Calculated properties

CCSD(T)-corrected RPA+rSE//r²SCAN+rVV10 run on SiMe3Cl adsorbed on bare Si(100), with buckled dimers (p(2×2)), coverage 0.85 per nm², intact (remark: not checked against measurements; at best metastable, as a reacted form is lower in r2SCAN+rVV10) finished: adsorption energy (negative if bound) = -0.62 eV
RPBE-D3//r²SCAN+rVV10 run on NH3 on the bare (001) surface of anatase TiO2, coverage 0.78 per nm², intact (remark: the real surface's reconstruction is left out; a bond of the surface opens) finished: adsorption energy (negative if bound) = -1.59 eV
RPA+rSE@PBEsol//r²SCAN+rVV10 run on atomic O adsorbed on Si0.5Ge0.5(100)-(2×1), with one H on each dimer atom, coverage 0.82 per nm² (remark: not checked against measurements; one random arrangement of the alloy; a bond of the surface opens) finished: adsorption energy (negative if bound) = -6.32 eV
RPBE//rev-vdW-DF2 run on CH3CH(CH3)CH3 adsorbed on Al/Co-terminated CoAl(110) (remark: the same calculation in rev-vdW-DF2 missed its lab check) finished: adsorption energy (negative if bound) = 0.26 eV, formation energy (against CH4(g) and H2(g)) = 2.62 eV
optB88-vdW//rev-vdW-DF2 run on Si2H6 adsorbate on Rh(111) precovered with acetylacetonate (acac) at an areal density of 1.3 nm⁻², 1.57 nm² cell, acac: acetylacetonate (remark: the same calculation in rev-vdW-DF2 missed its lab check on clean surfaces; an adsorbed state may be short-lived; only a state on top of the layer, and a chemisorbed one may have been missed; it may split as it lands) finished: adsorption energy (negative if bound) = -0.35 eV
RPBE//rev-vdW-DF2 run on Al(CH3)3 adsorbed on the Al-terminated (100) face of RuAl after preadsorption of 6.5 CH3 species per nm², 1.07 nm² cell (remark: the same calculation in rev-vdW-DF2 missed its lab check on clean surfaces) finished: adsorption energy (negative if bound) = 0.53 eV
r²SCAN+rVV10 run on AlCl3/NiO(100), clean surface, coverage 0.73 per nm², intact (remark: not checked against measurements; no Hubbard U; counts from the monomer, though the vapour can be largely dimers) finished: adsorption energy (negative if bound) = -3.09 eV
rev-vdW-DF2//r²SCAN+rVV10 run on Mo(C6H6)2 on a-Si3N4 with 4.3 NH2 and 4.3 NH per nm², coverage 0.86 per nm², intact (remark: not checked against measurements; one small patch, and a learned potential made the glass; the surface is metastable, as it has a lower form) finished: adsorption energy (negative if bound) = -0.70 eV
r²SCAN+rVV10 run on BuPO3H2 adsorbed on bare Mo(110), coverage 0.65 per nm², intact (remark: this method missed its lab check) finished: adsorption energy (negative if bound) = -2.05 eV
HSE06-D3//r²SCAN+rVV10 run on acetic acid adsorbed on bare bixbyite In2O3(111), coverage 0.56 per nm², intact (remark: at best metastable, as a reacted form is lower in r2SCAN+rVV10) finished: adsorption energy (negative if bound) = -1.10 eV
RPA+rSE@PBEsol//r²SCAN+rVV10 run on H2S* on m-HfO2(001) fluorinated with 7.6 bridging F per nm², coverage 0.95 per nm², intact (remark: not checked against measurements; one of several forms of this termination; the surface is metastable, as it has a lower form) finished: adsorption energy (negative if bound) = -0.93 eV
RPBE-D3//r²SCAN+rVV10 run on TaF5 adsorbate on a bare germanium (100) substrate, p(2×2) buckled-dimer surface, coverage 0.78 per nm², intact (remark: the same calculation in r2SCAN+rVV10 missed its lab check; counts from the monomer, though the vapour can be largely dimers) finished: adsorption energy (negative if bound) = -0.62 eV